Computed values

Q: What does r²SCAN give for a Zn atom (neighbours O at 1.90, 1.96, 1.98, 2.11 and 2.30 Å; nearest metal Ga at 2.70 Å; 5.19 Å from the defect) at an O vacancy (charge +1; the missing O was bonded to 1 In, 1 Ga and 1 Zn; nearest metals Ga at 1.7 Å, In at 2.0 Å, Zn at 2.5 Å, Ga at 3.2 Å and Ga at 3.5 Å) in amorphous In-Ga-Zn oxide (In:Ga:Zn = 1:4:1) (remark: not checked against measurements; a learned potential made the glass; the isotropic part lacks core polarization; this form is never the stable one in HSE06)?
A: The Fermi contact term a_iso for ⁶⁷Zn is 9.1 MHz, the smallest-magnitude principal value of the ⁶⁷Zn hyperfine tensor is 8.1 MHz, the ⁶⁷Zn HFC tensor principal value of intermediate magnitude is 8.4 MHz and the principal ⁶⁷Zn HFCC (largest in magnitude) is 10.7 MHz.